First-principles data

formula & space group & system & method & remark & result \\
\hline
(101) surface of α-cristobalite SiO$_2$ with 4.9 Q³ silanols/nm² & - & band of the bend of OH bonded to Hf and Si (the lower in wavenumber of 2 such; one mode per cell) at the reacting site after the step Ta-O-H* + HfCl4 → Ta-O-HfCl3* + HCl (earlier: TaCl5 binds at O-H and loses Cl as HCl, then H2O replaces the grafted group's Cl with OH, releasing HCl (four times)), 1.6 nm² cell & r2SCAN+rVV10 & not checked against measurements; the product may have lower forms; less sure, as it couples to atoms that were held & out-of-plane IR intensity per cell 26 km/mol \\
aqueous cleavage of the Ge-H bond of GeH2(GeH3)-H (a cluster model of germanium) by acid hydrolysis with H3O⁺ & - & 3 further explicit waters, etchant at 1 mol/L, direct path with no adduct & ωB97M-V/C-PCM//B3LYP-D4 & this method missed its lab check; the change with temperature is unreliable; ωB97M-V's barriers for Ge and SiGe are far above those from measured etch rates & log10 of the pseudo-first-order Eyring rate constant per bond in s⁻¹ at 80 °C and 1 mol/L etchant -10.9; log10 of the pseudo-first-order Eyring rate constant per bond in s⁻¹ at 160 °C and 1 mol/L etchant -8.1 \\
a-InGaZnO$_4$ terminated by OH at an areal density of 6.9 nm⁻² & - & band of the Ga-O stretch of O bonded to Ga and Si (mixed with the Si-O stretch of O bonded to Ga and Si; symmetric Si-C stretch of CH3 bonded to Si; one mode per cell) at the reacting site after the step O-H* + SiMe3(NMe2) → O-SiMe3* + HNMe2, 1.2 nm² cell & PBEsol & one small patch, and a learned potential made the glass; the product may have lower forms & ⟨d⟩ of the stretching bonds 1.775 Å \\
intermediate in the aqueous cleavage of the Si-C bond of Si(OH)F2-CH2SiH3 (a cluster model of SiC or SiCO) by NH2O⁻ & - & 3 further explicit waters, etchant at 1 mol/L, associative path; at this point: adduct & B3LYP-D4/C-PCM & - & Si–C(leaving group) distance 1.942 Å \\
non-crystalline In$_2$O$_3$ & - & O atom (bonded to 4 In; 2.68 Å from the defect) at an O vacancy (charge +2; the missing O was bonded to 4 In; nearest metals In at 2.3 Å, In at 2.5 Å, In at 2.5 Å, In at 2.7 Å and In at 3.7 Å) & r²SCAN & not checked against measurements; a learned potential made the glass; without the cell's charged background, about 0.2 eV higher per unit of positive charge; with the core hole its sign may differ & initial-state ΔBE(O 1s) vs. the O mean in the defect-free film 0.76 eV; O 1s binding energy shift in the initial-state approximation, relative to the same atom without the defect 0.32 eV \\
the reaction SiH2Br2* → SiH2Br* + Br* on Mo(111) & - & - & r2SCAN+rVV10//rev-vdW-DF2 & the same calculation in rev-vdW-DF2 missed its lab check; it probably has a faster way to split; the saddle is mainly another motion than the bond's breaking; further bonds break past the saddle & activation energy (E$_a$) relative to the adsorbed reactant state 0.03 eV; E$_{TS}$ − E(gas-phase reactant) -0.99 eV \\
Zr & P6$_3$/mmc & Al on Zr's site at the prismatic ⟨a⟩ edge dislocation, Burgers vector 1/3⟨11-20⟩, line along [0001], glide plane (1-100), one defect per 10.2 Å of line & r2SCAN on PBEsol geometries & this method missed its lab check in other metals & segregation energy to the dislocation, sign chosen so that positive means attraction 0.39 eV \\
a shorted capacitor of polar (Pca21) HfO2 (001) between N-ended TaN(111) electrodes & - & 8 cation planes thick, rock-salt TaN strained to fit the film, abrupt single-domain model, polarization counted from cubic fluorite & r2SCAN+rVV10 & the same calculation in HSE06 missed its lab check; an electrode reconstructed & n-type SBH (polarization away from the interface) 1.55 eV; electron Schottky barrier height with polarization pointing toward the interface 3.57 eV; hole Schottky barrier height with polarization pointing toward the interface 1.50 eV \\
unsupported 6-cation-layer (001) slab cleaved from ferroelectric o-HfO$_2$ (Pca21) & - & polar axis c, 1×2 cell, with 2 × (OH⁻ added on the positive face and H⁺ added on the negative face), doped with 1 Mg for Hf and 1 O vacancy per 52 Å² cell, dopants in the outermost cation layer at the polarization's negative face & r2SCAN+rVV10 & not checked against measurements & average change in bond vectors upon doping, cation layer 1 counted from the polarization-positive face 0.01 Å; average change in bond vectors upon doping, cation layer 2 counted from the polarization-positive face 0.01 Å; average change in bond vectors upon doping, cation layer 3 counted from the polarization-positive face 0.02 Å; average change in bond vectors upon doping, cation layer 4 counted from the polarization-positive face 0.06 Å; average change in bond vectors upon doping, cation layer 5 counted from the polarization-positive face 0.21 Å; average change in bond vectors upon doping, cation layer 6 counted from the polarization-positive face 0.53 Å \\
wurtzite ZnO & P63mc & In on Zn's site next to a vacancy of O, net spin 0 μB at charge +3 and 1 μB at charge +2, in a metastable form at charge +3 & DD-r2SCAN & one charge is never the lowest (negative U); the pair isn't bound at some charges & ΔQ (+3/+2) 8.32 amu^½ Å; maximum ionic displacement between the +3 and +2 charge states 0.70 Å \\
a-Si$_3$N$_4$ (NH$_2$ areal density = 4.3 nm⁻², NH areal density = 4.3 nm⁻²) & - & etch step (*N)SiF3 + HF(g) + H2O(g) → *NH + H2O(g) + SiF4(g) (HF breaking the last Si-N back bond, with H2O as the proton's relay; once the site has reacted with 2 HF; the site also has a dative bond to *NH2), at the Si that starts bonded to F at 1.61, F at 1.61, F at 1.63, N at 1.72 and N at 2.15 Å, whose 1.72 Å bond breaks, 1.16 nm² cell & HSE06-D3(BJ)//r2SCAN+rVV10 with a ωB97M-V cluster correction & r2SCAN+rVV10 missed its lab check on barriers; a higher saddle may lie on the way; its edge-sharing tetrahedra may be unusually reactive; one patch of a glass that a learned potential made; one site of one small amorphous model; the surface is metastable, as it has a lower form & ΔE‡ relative to the adsorbed reactants 1.73 eV \\
HfSiO4 & I41/amd & F on O's site next to La on Hf's site, charge -1, spin 1/2, about Cs symmetry, nucleus: F with 1 Si at 1.85 Å, 1 Hf at 2.37 Å and 1 La at 2.42 Å, part of the defect, 1.85 Å from the atom with the most spin & r2SCAN on HSE06 geometries & this charge is never the stable one & N↑ − N↓ in the atom's Voronoi cell -0.001 electrons \\